Calculated properties

alpha-quartz GeO2 (P3121), Au on Ge's site / r2SCAN (remark: this charge state isn't settled) / Q_Bader(Au), q = +2 0.81 e / Q_Bader(Au), q = +1 1.14 e
ordered In0.25Al0.75As (P-43m), gold substituting for indium, an ordered alloy / r2SCAN (remark: this charge state isn't settled) / Q_Bader(Au), q = +1 -0.19 e / Q_Bader(Au), q = 0 -0.22 e
rock-salt lead(II) selenide, gold substituting for lead / r²SCAN+rVV10 / Q_Bader(Au), q = -1 -0.06 e